Simulation summary

a collision-limit estimate on r2SCAN-D4//PBE0-D3(BJ) predicts that the gas-phase reaction GaMe3(NMe3) → GaMe3 + NMe3 (remark: not checked against measurements) has an upper bound on log10(k∞/s⁻¹) at 200 °C of 9.4, an upper bound on log10(k∞/s⁻¹) at 300 °C of 10.9 and an upper bound on log10(k∞/s⁻¹) at 400 °C of 11.9.
PBEsol ΔSCF on r2SCAN+rVV10 geometries gives an N atom (bonded to 2 C and Hf, and to Ta of the surface; one of 3 alike) of intact adsorbed HfCp(NMe2)3 on distorted cubic TaN(100) without adsorbates (coverage 0.65 per nm²) (remark: not checked against measurements; the thin slab distorts; the surface is metastable, as it has a lower form; the slab is probably too thin, so it may be 0.4 eV off; a bond of the surface opens) a N 1s core-level shift relative to N bonded to 2 C and Hf in gas-phase HfCp(NMe2)3, with the work function of the adsorbate-free surface added of -0.56 eV.
PBE0-D3(BJ) gives gaseous Mo(cod)(CO)4 (cod: 1,5-cyclooctadiene) a permanent dipole moment of 5.45 D, a HOMO level of -6.00 eV, a calculated ΔE_HOMO-LUMO of 4.93 eV, a ZPVE of 570.2 kJ/mol, a standard entropy S° at 298 K of 540 J/(mol K) and a harmonic frequency of the strongest IR band of 2055 1/cm.
r2SCAN+rVV10 gives a Cl atom (in Cl2HSi; bonded to Si; one of 2 alike) of reacted SiHCl3 (split into Cl2HSi (on Cu) and Cl (on Cu)) on adsorbate-free Cu(111) (coverage 1.14 per nm²) (remark: other products may be lower) a chlorine–silicon bond length of 2.06 angstrom and a height along the surface normal, measured from the adsorbate-free slab's topmost heavy atom of 3.4 angstrom.